K$_2$NaGaAs$_2$ [C2/c], lead-for-gallium substitution ($\mathrm{Pb_{Ga}}$), 1 in 4 by PBEsol (remark: doubtful) => net spin magnetisation per cell 0.194 Bohr magnetons, largest atomic spin magnetic moment 0.017 Bohr magnetons
defect chalcopyrite MnGa$_2$S$_4$, neutral gallium-site vacancy ($\mathrm{V_{Ga}}$) (site 2 of 2), 35-atom cell by RPBE => net spin magnetisation per cell 22 Bohr magnetons, largest atomic spin magnetic moment 4.474 Bohr magnetons
willemite-II Si$_3$N$_4$ [I-43d], neutral silicon-on-nitrogen antisite ($\mathrm{Si_{N}}$), 28-atom cell by PBE => net spin magnetisation per cell 1 Bohr magnetons, largest atomic spin magnetic moment 0.172 Bohr magnetons
layered perovskite K$_2$MnF$_4$, neutral fluorine-site vacancy ($\mathrm{V_{F}}$) (6-fold site), 28-atom cell by WC => net spin magnetisation per cell 1 Bohr magnetons, largest atomic spin magnetic moment 4.778 Bohr magnetons
K$_2$MoO$_4$ [P-1], barium-for-potassium substitution ($\mathrm{Ba_{K}}$) (site 2 of 2), 1 in 8 by r2SCAN+rVV10 => net spin magnetisation per cell 1 Bohr magnetons, largest atomic spin magnetic moment 0.635 Bohr magnetons
CaHF [F-43m], yttrium-for-calcium substitution ($\mathrm{Y_{Ca}}$), 1 in 8 by LDA => net spin magnetisation per cell 0.991 Bohr magnetons, largest atomic spin magnetic moment 0.219 Bohr magnetons
GeSiO$_4$ [I-4], gallium-for-silicon substitution ($\mathrm{Ga_{Si}}$), under +2.25% of biaxial strain in the (001) plane, 1 in 4 by PBE+D3 => net spin magnetisation per cell 1 Bohr magnetons, largest atomic spin magnetic moment 0.122 Bohr magnetons
Ga$_2$SeS [P-6m2], silicon-for-gallium substitution ($\mathrm{Si_{Ga}}$) (next to 1 Ga and 3 S), 1 in 16 by PBE+D3 (remark: doubtful) => net spin magnetisation per cell 0.086 Bohr magnetons, largest atomic spin magnetic moment 0.023 Bohr magnetons
Li$_2$TaNbO$_6$ [R3], tungsten-for-tantalum substitution ($\mathrm{W_{Ta}}$), 1 in 4 by LDA (remark: doubtful) => net spin magnetisation per cell 0.329 Bohr magnetons, largest atomic spin magnetic moment 0.132 Bohr magnetons
K2TaNbO6 [P4/mmm], neutral O vacancy (next to 2 Ta), 30-atom cell by PBEsol (remark: doubtful: the moment doesn't fit the electron count, so bands are partly filled on this k-mesh) => net spin magnetisation per cell 0.763 Bohr magnetons, largest atomic spin magnetic moment 0.078 Bohr magnetons
MgZnO2 [R-3m], neutral F interstitial, 28-atom cell by PBEsol => net spin magnetisation per cell 1 Bohr magnetons, largest atomic spin magnetic moment 0.393 Bohr magnetons
CrFeB$_4$ [P-6m2], neutral boron-site vacancy ($\mathrm{V_{B}}$) (site 1 of 2), 24-atom cell by PBEsol (remark: doubtful) => net spin magnetisation per cell 1.634 Bohr magnetons
Sr$_4$PtO$_6$ [R-3c], rhodium-for-platinum substitution ($\mathrm{Rh_{Pt}}$), 1 in 4 by PBEsol => net spin magnetisation per cell 1 Bohr magnetons, largest atomic spin magnetic moment 0.517 Bohr magnetons
Ga$_4$AsN$_3$ [P-43m], silicon-for-gallium substitution ($\mathrm{Si_{Ga}}$), 1 in 16 by PBEsol (remark: doubtful) => net spin magnetisation per cell 0.219 Bohr magnetons, largest atomic spin magnetic moment 0.006 Bohr magnetons
R-phase BiFeO$_3$, nickel-for-iron substitution ($\mathrm{Ni_{Fe}}$), 1 in 6 by PBEsol => net spin magnetisation per cell 1.998 Bohr magnetons, largest atomic spin magnetic moment 3.593 Bohr magnetons
Ge$_4$Te$_3$Se, antimony-for-tellurium substitution ($\mathrm{Sb_{Te}}$) (site 2 of 2) in a sheet, 16.7% Sb by LAK (remark: doubtful: the moment doesn't fit the electron count, so bands are partly filled on this k-mesh) => net spin magnetisation per cell 0.556 Bohr magnetons, largest atomic spin magnetic moment 0.066 Bohr magnetons
Si$_5$Ge$_3$ [P-43m], indium-for-silicon substitution ($\mathrm{In_{Si}}$) (next to 4 Si), 20% In by PBEsol (remark: doubtful) => net spin magnetisation per cell 0.305 Bohr magnetons, largest atomic spin magnetic moment 0.026 Bohr magnetons
Sc$_2$AlN$_3$ [P-3m1], neutral aluminum-site vacancy ($\mathrm{V_{Al}}$), 24-atom cell by PBE (remark: doubtful) => net spin magnetisation per cell 0.333 Bohr magnetons, largest atomic spin magnetic moment 0.039 Bohr magnetons
caesium cadmium fluoride [R-3m, #166], substitutional Au on the Cd site, (111) biaxial strain ε_∥ = +3% (ordered-cell indexing), 14.3% Au by PBE => net spin magnetisation per cell 0.999 Bohr magnetons, largest atomic spin magnetic moment 0.593 Bohr magnetons
LiBaGaF$_6$ [P312], neutral hydrogen interstitial defect ($\mathrm{H_{i}}$), 27-atom cell by PBEsol => net spin magnetisation per cell 1 Bohr magnetons, largest atomic spin magnetic moment 0.737 Bohr magnetons
GaAl3PAs3 [R3m], neutral Al-on-P antisite, 32-atom cell by PBEsol (remark: doubtful: the moment doesn't fit the electron count, so bands are partly filled on this k-mesh) => net spin magnetisation per cell 1.556 Bohr magnetons, largest atomic spin magnetic moment 0.151 Bohr magnetons
Ge$_3$Si$_3$N$_8$ [C2], boron-for-silicon substitution ($\mathrm{B_{Si}}$) (site 2 of 2), 1 in 6 by PBE => net spin magnetisation per cell 0.991 Bohr magnetons, largest atomic spin magnetic moment 0.164 Bohr magnetons
TaNbO5 [Pm], N substituting for O (site 3 of 5), 10% N by PBEsol (remark: doubtful: the moment doesn't fit the electron count, so bands are partly filled on this k-mesh) => net spin magnetisation per cell 0.760 Bohr magnetons, largest atomic spin magnetic moment 0.388 Bohr magnetons
Sc$_3$In$_2$AlN$_6$ [P3m1], neutral nitrogen-site vacancy ($\mathrm{V_{N}}$) (site 4 of 6), 36-atom cell by PBE (remark: doubtful: the moment doesn't fit the electron count, so bands are partly filled on this k-mesh) => net spin magnetisation per cell 0.875 Bohr magnetons, largest atomic spin magnetic moment 0.097 Bohr magnetons